Computed values

Calculations on MnCo2GaN (space group #123) with r2SCAN yield a plasma frequency of 3.60 eV, a rms Fermi velocity of 3.24 ×10⁵ m/s, a resistivity times mean free path of 13.3 ×10⁻¹⁶ Ω m², a lowest plasma frequency of 3.08 eV, a highest plasma frequency of 4.47 eV and a resistivity times mean free path along best axis of 8.22 ×10⁻¹⁶ Ω m².

With r2SCAN, we obtain for NiRu2Pt (space group #51) a plasma frequency of 5.41 eV, a rms Fermi velocity of 3.98 ×10⁵ m/s, a resistivity times mean free path of 7.24 ×10⁻¹⁶ Ω m², a lowest plasma frequency of 3.58 eV, a highest plasma frequency of 6.24 eV and a resistivity times mean free path along best axis of 5.45 ×10⁻¹⁶ Ω m².

With r2SCAN, we obtain for Ba2SrGa2Al3 (space group #194) a plasma frequency of 2.91 eV, a rms Fermi velocity of 4.48 ×10⁵ m/s, a resistivity times mean free path of 27.1 ×10⁻¹⁶ Ω m², a lowest plasma frequency of 2.84 eV, a highest plasma frequency of 2.95 eV and a resistivity times mean free path along best axis of 26.8 ×10⁻¹⁶ Ω m².

Calculations on Ti2AuSn (space group #123) with r2SCAN yield a plasma frequency of 3.14 eV, a rms Fermi velocity of 4.55 ×10⁵ m/s, a resistivity times mean free path of 24.7 ×10⁻¹⁶ Ω m², a lowest plasma frequency of 1.23 eV, a highest plasma frequency of 3.75 eV and a resistivity times mean free path along best axis of 18.0 ×10⁻¹⁶ Ω m².

With r2SCAN, we obtain for Ca2Mg3Cu4 (space group #12) a plasma frequency of 5.05 eV, a rms Fermi velocity of 7.19 ×10⁵ m/s, a resistivity times mean free path of 14.7 ×10⁻¹⁶ Ω m², a lowest plasma frequency of 4.28 eV, a highest plasma frequency of 5.95 eV and a resistivity times mean free path along best axis of 11.2 ×10⁻¹⁶ Ω m².

With r²SCAN+rVV10, we obtain for Ag2BiAsTe4 (space group #10) a plasma frequency of 2.11 eV, a rms Fermi velocity of 4.95 ×10⁵ m/s, a resistivity times mean free path of 59.3 ×10⁻¹⁶ Ω m², a lowest plasma frequency of 2.02 eV, a highest plasma frequency of 2.26 eV and a resistivity times mean free path along best axis of 54.1 ×10⁻¹⁶ Ω m².

With r2SCAN, we obtain for La3Au2Ga4 (space group #12) a plasma frequency of 2.41 eV, a rms Fermi velocity of 3.22 ×10⁵ m/s, a resistivity times mean free path of 29.7 ×10⁻¹⁶ Ω m², a lowest plasma frequency of 2.08 eV, a highest plasma frequency of 2.92 eV and a resistivity times mean free path along best axis of 19.8 ×10⁻¹⁶ Ω m².

Calculations on Ca4Pd4Ge3 (space group #15) with r2SCAN yield a plasma frequency of 2.64 eV, a rms Fermi velocity of 3.81 ×10⁵ m/s, a resistivity times mean free path of 29.1 ×10⁻¹⁶ Ω m², a lowest plasma frequency of 2.29 eV, a highest plasma frequency of 3.10 eV and a resistivity times mean free path along best axis of 21.4 ×10⁻¹⁶ Ω m².

With r2SCAN, we obtain for MgPt2Zn5 (space group #71) a plasma frequency of 6.06 eV, a rms Fermi velocity of 8.78 ×10⁵ m/s, a resistivity times mean free path of 12.7 ×10⁻¹⁶ Ω m², a lowest plasma frequency of 4.93 eV, a highest plasma frequency of 7.11 eV and a resistivity times mean free path along best axis of 9.49 ×10⁻¹⁶ Ω m².

With r2SCAN, we obtain for NbAuAl (space group #187) a plasma frequency of 3.01 eV, a rms Fermi velocity of 2.99 ×10⁵ m/s, a resistivity times mean free path of 17.2 ×10⁻¹⁶ Ω m², a lowest plasma frequency of 2.81 eV, a highest plasma frequency of 3.10 eV and a resistivity times mean free path along best axis of 16.4 ×10⁻¹⁶ Ω m².

With r2SCAN, we obtain for HfTaIr (space group #59) a plasma frequency of 4.32 eV, a rms Fermi velocity of 4.41 ×10⁵ m/s, a resistivity times mean free path of 12.5 ×10⁻¹⁶ Ω m², a lowest plasma frequency of 2.82 eV, a highest plasma frequency of 5.30 eV and a resistivity times mean free path along best axis of 8.73 ×10⁻¹⁶ Ω m².

With r2SCAN, we obtain for ScFeCo4 (space group #216) a plasma frequency of 4.16 eV, a rms Fermi velocity of 2.97 ×10⁵ m/s, a resistivity times mean free path of 11.1 ×10⁻¹⁶ Ω m² and a spin polarisation of current of 41 %.

With r2SCAN, we obtain for TaNi12Sn3 (space group #123) a plasma frequency of 2.03 eV, a rms Fermi velocity of 3.01 ×10⁵ m/s, a resistivity times mean free path of 36.9 ×10⁻¹⁶ Ω m², a lowest plasma frequency of 1.24 eV, a highest plasma frequency of 2.32 eV and a resistivity times mean free path along best axis of 27.7 ×10⁻¹⁶ Ω m².

Calculations on La2NiPt3In2 (space group #156) with r2SCAN yield a plasma frequency of 4.31 eV, a rms Fermi velocity of 5.61 ×10⁵ m/s, a resistivity times mean free path of 16.1 ×10⁻¹⁶ Ω m², a lowest plasma frequency of 3.04 eV, a highest plasma frequency of 4.81 eV and a resistivity times mean free path along best axis of 13.3 ×10⁻¹⁶ Ω m².

With r2SCAN, we obtain for Ti12Nb6Ir (space group #148) a plasma frequency of 1.78 eV, a rms Fermi velocity of 1.70 ×10⁵ m/s, a resistivity times mean free path of 28.4 ×10⁻¹⁶ Ω m², a lowest plasma frequency of 1.51 eV, a highest plasma frequency of 1.90 eV and a resistivity times mean free path along best axis of 25.2 ×10⁻¹⁶ Ω m².

Calculations on CuTiSn2S5 (space group Cmc21) with r²SCAN+rVV10 yield a plasma frequency of 1.49 eV, a rms Fermi velocity of 3.51 ×10⁵ m/s, a resistivity times mean free path of 79.4 ×10⁻¹⁶ Ω m², a lowest plasma frequency of 0.72 eV, a highest plasma frequency of 2.18 eV and a resistivity times mean free path along best axis of 38.1 ×10⁻¹⁶ Ω m².

Calculations on Ta2Cr4Zn3N3 (space group C2/c) with r2SCAN yield a plasma frequency of 1.54 eV, a rms Fermi velocity of 1.64 ×10⁵ m/s, a resistivity times mean free path of 36.3 ×10⁻¹⁶ Ω m², a lowest plasma frequency of 0.92 eV, a highest plasma frequency of 1.83 eV and a resistivity times mean free path along best axis of 26.1 ×10⁻¹⁶ Ω m².

With r2SCAN, we obtain for Pd6Si (space group #63) a plasma frequency of 3.51 eV, a rms Fermi velocity of 4.01 ×10⁵ m/s, a resistivity times mean free path of 16.8 ×10⁻¹⁶ Ω m², a lowest plasma frequency of 3.05 eV, a highest plasma frequency of 3.99 eV and a resistivity times mean free path along best axis of 12.9 ×10⁻¹⁶ Ω m².

With r2SCAN, we obtain for Ba4BiSn3O12 (space group Im-3m) a plasma frequency of 1.92 eV, a rms Fermi velocity of 3.65 ×10⁵ m/s and a resistivity times mean free path of 55.7 ×10⁻¹⁶ Ω m².

Calculations on Pd2Pt7CuSb2 (space group Cmmm) with r2SCAN yield a plasma frequency of 3.27 eV, a rms Fermi velocity of 3.16 ×10⁵ m/s, a resistivity times mean free path of 17.3 ×10⁻¹⁶ Ω m², a lowest plasma frequency of 3.06 eV, a highest plasma frequency of 3.41 eV and a resistivity times mean free path along best axis of 15.5 ×10⁻¹⁶ Ω m².

With r²SCAN+rVV10, we obtain for NaPu5Br12 (space group #12) a plasma frequency of 0.41 eV, a rms Fermi velocity of 0.59 ×10⁵ m/s, a resistivity times mean free path of 184 ×10⁻¹⁶ Ω m², a lowest plasma frequency of 0.04 eV, a highest plasma frequency of 0.56 eV and a resistivity times mean free path along best axis of 107 ×10⁻¹⁶ Ω m².

With r2SCAN, we obtain for TiMnB4 (space group #191) a plasma frequency of 2.89 eV, a rms Fermi velocity of 4.43 ×10⁵ m/s, a resistivity times mean free path of 28.3 ×10⁻¹⁶ Ω m², a lowest plasma frequency of 2.27 eV, a highest plasma frequency of 3.15 eV and a resistivity times mean free path along best axis of 23.8 ×10⁻¹⁶ Ω m².

With r2SCAN, we obtain for CaMg5Au2 (space group #71) a plasma frequency of 5.85 eV, a rms Fermi velocity of 8.37 ×10⁵ m/s, a resistivity times mean free path of 12.5 ×10⁻¹⁶ Ω m², a lowest plasma frequency of 5.69 eV, a highest plasma frequency of 6.13 eV and a resistivity times mean free path along best axis of 11.3 ×10⁻¹⁶ Ω m².

With r2SCAN, we obtain for Zr2BiP (space group P63/mmc) a plasma frequency of 2.39 eV, a rms Fermi velocity of 4.30 ×10⁵ m/s, a resistivity times mean free path of 41.7 ×10⁻¹⁶ Ω m², a lowest plasma frequency of 2.28 eV, a highest plasma frequency of 2.44 eV and a resistivity times mean free path along best axis of 39.3 ×10⁻¹⁶ Ω m².